Fe6PtNi (P4/mmm) was studied in DFT (PBEsol), where its calculated bandgap energy equals 0.00 eV.
defect chalcopyrite mercury selenogallate (I-4) (-3% isotropic strain within the (110) plane) was studied in PET-MAD-S 1.6 (machine-learned potential), where its energy relative to the unstrained structure equals 11.61 meV per atom and its mean biaxial stress (tension positive) equals -2.440 GPa.
CoNiSi (F-43m) was studied in PW91, where its calculated bandgap energy equals 0.00 eV.
In2Ga6Se5S3 (P3m1) (-0.8% [11-20] uniaxial strain) was studied in PBE+D3(BJ), where its lattice parameter along the a axis equals 3.765 Å, its lattice parameter c equals 31.93 Å, its crystallographic density Dx equals 4.849 g cm⁻³, its mean nearest-neighbour distance equals 2.467 Å, its shortest S–neighbor distance in the first coordination shell equals 2.391 Å and its maximum distance from S to its first-shell neighbors equals 2.508 Å.
skutterudite iridium triantimonide (-0.8% [111] uniaxial strain) was studied in vdW-DF-cx, where its calculated minimum vertical band gap equals 0.145 eV.
Within CHGNet 0.3.0 (machine-learned potential), GeSi5 (Imm2) (uniaxial strain ∥ [001]: +3%, transverse dimensions constant) (remark: without LO-TO splitting) is found to have a top zone-centre optical mode of 333 cm^-1.
Within PBE0, Zr2GeSiO8 (Cmm2) is found to have a calculated minimum vertical band gap of 4.946 eV.
Cr3Re (P4/mmm) was studied in DFT (PBEsol), where its atomic volume equals 12.1 Å³/atom.